Computed values

Calculations on a slab cut parallel to the (001) plane of NiPd (about 9 Å thick ({311} on the underlying cubic axes), with Pt for the outermost Pd) with DFT (r2SCAN) yield a magnetic moment of 0.62 μB/atom. With DFT (PBEsol), we obtain for CuZnRh$_3$Lu$_3$Mg (space group Pm) a volume of 17.8 Å³/atom. Calculations on Sn substituting for Ge in Ti4GeN2 (space group Cmcm) (1 in 6) with PET-MAD-S 1.6 (machine-learned potential) yield a substitution energy of 1.67 eV. With hybrid DFT (HSE06), we obtain for Pb at the Pt position (Pb$_{\mathrm{Pt}}$) (site 1 of 2) in AlPt$_3$ (space group I4/mcm) (1 in 24) a substitution energy of 1.03 eV. With hybrid DFT (HSE06), we obtain for a neutral In antisite on the Au site (In$_{\mathrm{Au}}$) (11-fold site) in InAu$_2$PdCo (space group P3m1) (30-atom cell, from the pure elements) (remark: doubtful: it includes the strain energy of another functional's geometry) a formation energy of -0.08 eV. With DFT (r2SCAN), we obtain for the (10-10) surface of Sc4AgZn2Al (space group R-3m) (6.8 Å film) a density of states within about 0.2 eV of the Fermi level of 0.938 states/eV per atom. Calculations on CrBiS$_3$ (space group P-1) with B3PW91 yield a theoretical widest gap near the Fermi level of 1.675 eV, a theoretical gap between filled and empty levels of 1.675 eV and a largest spin moment on one atom of 3.080 μB. With DFT (r2SCAN), we obtain for BiNbZr$_2$ (110) (space group P4/mmm) (12.9 Å film) a density of states within about 0.2 eV of the Fermi level of 0.723 states/eV per atom. With DFT (PBEsol), we obtain for Ru$_2$NpSi$_2$ (100) (space group I4/mmm) (6.2 Å film) a surface energy of 2.37 J/m2. With HISS, we obtain for RhFe$_4$Cr (space group F-43m) a density of states within about 0.4 eV of the Fermi level of 0.387 states/eV per atom, a spin polarisation near the Fermi level of -14.43 % and a largest spin moment on one atom of 3.570 μB. Calculations on As at the S position (As$_{\mathrm{S}}$) (next to 1 Hg and 3 Zn) in Zn$_3$HgCd$_2$S$_6$ (space group P3m1) (1 in 18) with hybrid DFT (HSE06) yield a theoretical gap between filled and empty levels of 0.000 eV. Calculations on Pt substituting for Ni in Ru2NiB2 (space group P4/mbm) (1 in 8) with DFT (r2SCAN) yield a density of states within about 0.4 eV of the Fermi level of 0.620 states/eV per atom.